DFT results

- CdZn₂Se₃ (Cmc2₁), at the lattice parameters of Zn₂CdS₃: DFT (LDA) mh* (harmonic average over directions) 0.259 m_0
- MoFeBa₂Se₆ (I4/m), P = 3 GPa: DFT-PBEsol (remark: doubtful) magnetic moment per atom 0.20 μ_B/atom
- VPS₄, freestanding sheet: DFT-PBE average DOS within approximately ±0.2 eV of the Fermi level 0.396 states/eV per atom
- AlTi₂C MAX phase, P = 3 GPa: DFT-PBE average DOS within approximately ±0.2 eV of the Fermi level 0.348 states/eV per atom
- WC-type MoP, uniaxial strain ε = +1.6% along [0001]: DFT-r2SCAN average DOS within approximately ±0.2 eV of the Fermi level 0.367 states/eV per atom, Fermi-surface average of vF 6.474 10⁵ m/s, energy difference ΔE with respect to the unstrained lattice 4.650 meV atom⁻¹, uniaxial stress (tension positive) 6.405 GPa
- K₃As₅O₉ (P31m): MACE-MPA-0 (machine-learned potential) minimum optical phonon frequency ω_min at the Γ point (imaginary modes negative) 51.71 cm^-1
- B₅AlN₃Sb₃ (Pm): DFT-PBE ρ_calc 4.420 g/cm³, average nearest-neighbour interatomic distance 1.795 Å, a 6.911 Å, unit cell dimension b 2.873 Å, cell length c 9.652 Å, β (conventional cell) 106.8 degrees
- GeSi₇ (P4̄3m): HSE06@PBE calculated minimum direct energy gap 0.947 eV
- GaBP₂ (R3m): revTPSS (remark: doubtful: it includes the strain energy of another functional's geometry) E_f -0.11 eV/atom
- GeSiO₄ (P2₁): DFT-PBE V/N 15.5 Å3/atom
- InYN₂ (P4/nmm), (001) in-plane biaxial strain of +0.75%: DFT-PBEsol energy difference ΔE with respect to the unstrained lattice 1.186 meV atom⁻¹, ⟨σ∥⟩ (tension positive) 2.043 GPa
- Si₂GeSn (P3m1), (112̄0) biaxial strain, ε∥ = +2.4%, ε⊥ = 0: DFT-r2SCAN average DOS within approximately ±0.2 eV of the Fermi level 0.176 states/eV per atom, energy difference ΔE with respect to the unstrained lattice 13.07 meV atom⁻¹, ⟨σ∥⟩ (tension positive) 3.613 GPa
- AlMn₈Nb₃ (P3m1): DFT-PBE a 4.771 Å, cell length c 7.872 Å
- NbTaK₂O₆ (P4mm): DFT-PBE calculated band gap 1.68 eV [observed: KTa0.5Nb0.5O3 (alloy): band gap = 3.6 eV]
- Ba₂SrF₆ (P3̄m1), +3.38% shear, axes [0001] and [112̄0]: optB88-vdW conduction-band effective mass 0.48 m_0
- Ge2N2O (Cmc21), -1% uniaxial strain along [001]: DFT-r2SCAN calculated minimum direct energy gap 3.505 eV